First-principles data

[harmonic transition-state theory on rev-vdW-DF2] Ru(C2H5)(CO)2* dissociation into Ru(C2H5)(CO)* and CO* on Ru(0001) (remark: this method missed its lab check on barriers): log10 of the forward rate constant in s⁻¹ (200 °C) = 10.8, log10 of the forward rate constant in s⁻¹ (300 °C) = 11.1, log10 of the forward rate constant in s⁻¹ (400 °C) = 11.3, log10 of the backward rate constant in s⁻¹ (300 °C, per site at unit coverages) = 10.0
[optB88-vdW//rev-vdW-DF2] SiH3Cl adsorbed on the Si-terminated (10-11) surface of hexagonal MoSi2 (remark: the same calculation in rev-vdW-DF2 missed its lab check on binding energies): harmonic free energy of adsorption at 10 Pa (200 °C) = 0.66 eV, harmonic free energy of adsorption at 10 Pa (300 °C) = 0.87 eV, harmonic free energy of adsorption at 10 Pa (400 °C) = 1.08 eV
[rev-vdW-DF2] reaction Ti(N(CH3)2)2* → Ti(CH3NCH2)(N(CH3)2)* + H* on Si-terminated C49-TiSi2(021) (axes a < c < b) (remark: this method missed its lab check; the barrier may be too low, as DFT didn't follow the whole path): activation barrier from the adsorbed reactant = 0.84 eV
[PBE0-D3(BJ)//ωB97X-D3(BJ)] gaseous ScH, name: scandium monohydride (remark: not checked against measurements; a ground state's spin is unsure; not a one-electron transition, so may not be a spectrum's first strong band): vertical ionization energy = 6.22 eV